{"compound": "H2O2 adsorbed on bare GaN(10-10)", "system": "coverage 1.01 per nm², reacted: split into O2H (on Ga) and H (on N), 1 O-H bond opened", "method": "RPBE-D3//r²SCAN+rVV10", "remark": "not checked against measurements; other products may be lower", "reactive adsorption energy from the gas (negative if exothermic) [eV]": -2.54}
{"compound": "SiHMe3 adsorbed on hydroxylated rutile SnO2(110), with 4.7 terminal OH and 4.7 bridging OH per nm²", "system": "coverage 0.78 per nm², reacted: split into SiC3H9 (on O) and OH (with O from the surface, unbound), 1 Si-H bond opened", "method": "rev-vdW-DF2//r²SCAN+rVV10", "remark": "not checked against measurements; electrons probably enter the slab's conduction band, so it's sensitive to the cell and method; depends on the slab's thickness; other products may be lower", "reactive adsorption energy from the gas (negative if exothermic) [eV]": -1.32}
{"compound": "SiHCl₃/hydroxylated bixbyite In₂O₃(111), bridging OH density 3.4 nm⁻²", "system": "coverage 0.56 per nm², reacted: split into SiCl3 (on O) and H (on O), 1 Si-H bond opened", "method": "rev-vdW-DF2//r²SCAN+rVV10", "remark": "not checked against measurements; electrons probably enter the slab's conduction band, so it's sensitive to the cell and method; other products may be lower", "reactive adsorption energy from the gas (negative if exothermic) [eV]": -1.79}
{"compound": "adsorbed CF₂ on bare Ru(10-10)", "system": "coverage 1.09 per nm², reacted: split into CF (on Ru) and F (on Ru), 1 C-F bond opened", "method": "rev-vdW-DF2", "remark": "the same calculation in r2SCAN+rVV10 missed its lab check; other products may be lower", "reactive adsorption energy from the gas (negative if exothermic) [eV]": -4.17}
{"compound": "trisilylamine adsorbed on Si(100)-(2×1), with one F on each dimer atom", "system": "coverage 0.85 per nm², reacted: split into Si3NH8F (with F from the surface, unbound) and H (on Si), 1 Si-H bond opened", "method": "rev-vdW-DF2//r²SCAN+rVV10", "remark": "not checked against measurements; other products may be lower", "reactive adsorption energy from the gas (negative if exothermic) [eV]": -1.08}
{"compound": "Zr(NEtMe)4 adsorbed on hydroxylated β-Ga2O3(010), with 5.8 terminal OH and 5.8 bridging OH per nm²", "system": "coverage 0.49 per nm², reacted: ZrC12H34N4 (with H2 from the surface, on O)", "method": "r²SCAN+rVV10", "remark": "not checked against measurements; other products may be lower", "reactive adsorption energy from the gas (negative if exothermic) [eV]": -2.86}
{"compound": "CF₂ on the clean TiO₂-terminated tetragonal SrTiO₃(001) surface", "system": "coverage 0.83 per nm², reacted: split into CF (on O and Ti) and F (on Sr and Ti), 1 C-F bond opened", "method": "r²SCAN+rVV10", "remark": "not checked against measurements; the real surface's reconstruction is left out; other products may be lower", "reactive adsorption energy from the gas (negative if exothermic) [eV]": -3.61}
{"compound": "clean beta-phase Si₃N₄(0001) substrate after XeF₂ adsorption", "system": "coverage 0.67 per nm², reacted: split into Xe (on Si) and 2 × F (on Si), 2 Xe-F bonds opened", "method": "r²SCAN+rVV10", "remark": "not checked against measurements; the surface is metastable, as it has a lower form", "reactive adsorption energy from the gas (negative if exothermic) [eV]": -7.87}
{"compound": "PH3 adsorbed on bare IrO2(110)", "system": "coverage 0.83 per nm², reacted: split into PH2 (on Ir and O) and H (on Ir), 1 P-H bond opened", "method": "RPBE", "remark": "the same calculation in r2SCAN+rVV10 missed its lab check; the thin slab distorts; other products may be lower", "reactive adsorption energy from the gas (negative if exothermic) [eV]": -1.57}
{"compound": "BCl3 adsorbed on bare amorphous HfO2", "system": "coverage 0.84 per nm², reacted: split into BCl2 (on Hf and O) and Cl (on Hf), 1 B-Cl bond opened", "method": "rev-vdW-DF2//r²SCAN+rVV10", "remark": "not checked against measurements; one small patch, and a learned potential made the glass; other products may be lower", "reactive adsorption energy from the gas (negative if exothermic) [eV]": -3.00}